Crystal & Case & Theory & Remark & Result \\
\hline
reaction CoCp(CO)2* → Co(CO)2* + (Cp)* on Co/Si-terminated CoSi(100) precovered with 6.4 Cl per nm² & 1.56 nm² surface supercell & harmonic transition-state theory on r2SCAN+rVV10//rev-vdW-DF2 & the same calculation in rev-vdW-DF2 missed its lab check on clean surfaces' barriers; the surface itself rearranges; the energy of spin polarization is rev-vdW-DF2's; the layer rearranges into a higher form than its reference, and a lower one may exist; any barrier to entering the layer is left out; DFT didn't follow the whole path; the slab's lower magnetic state isn't used; may be too fast, as any rise to the separated fragments isn't counted & log10(reaction probability per collision from the gas) at 300 °C, site blocking by the layer ignored -8.9 \\
surface reaction MoO2Cl2_ad → MoOCl2_ad + O_ad on Si-terminated Mo3Si(110) in the presence of 17.7 coadsorbed Mo per nm² & 1.35 nm² surface supercell & harmonic transition-state theory on optB88-vdW//rev-vdW-DF2 & the same calculation in rev-vdW-DF2 missed its lab check on clean surfaces' barriers; the barrier may be far too high, as the path may not begin at the reactant's lowest pose; may be too fast, as any rise to the separated fragments isn't counted & log10 of the reactive sticking coefficient at 300 °C 0.0 \\